Simulation summary

We ran PBEsol on strained Si(111) (+2%) functionalized with ⅔ monolayer of H and ⅓ monolayer of Br and found that its grafting energy is -0.254 eV per site.